DFT results

Formula  Symmetry  Method  Remark  Total magnetic moment per atom [μ_B/atom]
BaZn(CO3)2  P212121, #19  r²SCANh  -  0.0
Y-Co-Al compound Y2Co3Al  R32, #155  r2SCAN  -  0.6
iron titanium tantalum oxide (Fe2Ti3Ta2O13)  Pm, #6  PBE  -  0.0
CoO(OH)  C2/m  r2SCAN  -  0.0
B31 NiSi  -  PBE  -  0.0
strontium manganese hafnium oxide (SrMnHf2O6)  Cmcm, #63  r²SCAN+U  -  0.0
sodium lead sulfide (Na2Pb2S3)  R-3m, #166  r²SCAN+rVV10  the magnetic order is undecided  0.1
Pd3TeO6  R-3m, #166  HSE06+D3  -  0.0
cesium rhodium fluoride (Cs2RhF5)  P4/mmm, #123  r²SCAN+rVV10  -  0.0
α-NaAlO2  -  r²SCANh  -  0.0
molybdenum phosphide (MoP5)  P21/m, #11  r2SCAN  -  0.0
vanadium molybdenum fluoride (VMoF6)  Imma, #74  r²SCAN+U  -  0.6
uranium manganese phosphide (UMn2P2)  Pnma, #62  r2SCAN  -  0.0
KPdMoF6  P4/nmm  r²SCAN+U  -  0.0
β-Ni2P2O7  -  r²SCAN+U  -  0.0
K3B6O10Cl  R3m, #160  r2SCAN  -  0.0
bismuth vanadium oxide (BiVO4)  P21/m, #11  r2SCAN  -  0.0
Sc2B3C  Pmm2, #25  r²SCAN+rVV10  -  0.0
cesium magnesium aluminum chloride (CsMgAlCl6)  F-43m, #216  r²SCAN+rVV10  -  0.0
Co2Ge2Si  P-3m1, #164  r2SCAN  -  0.0
CsKPd  Pnma  PBE  -  0.0
Fe-Co-Cu compound Fe6Co9Cu  P4/mmm, #123  r2SCAN  -  2.1
AlPO4  P6cc, #184  r²SCAN+rVV10  -  0.0
potassium copper oxide (KCuO)  Cmcm, #63  r2SCAN  -  0.0